DFT results

triclinic Sr3Pt4Ga7 in P-1, neutral platinum-site vacancy (V_{Pt}) (5-fold site), relative to the pure elements, supercell of 28 atoms / PET-MAD-S 1.6 (machine-learned potential) / formation energy 2.2 eV
monoclinic Hg3Zn2Se5 in Cm, neutral zinc-site vacancy (V_{Zn}) (site 1 of 2), relative to the pure elements, supercell of 30 atoms / hybrid DFT (HSE06) (remark: doubtful: it includes the strain energy of another functional's geometry) / formation energy 3.9 eV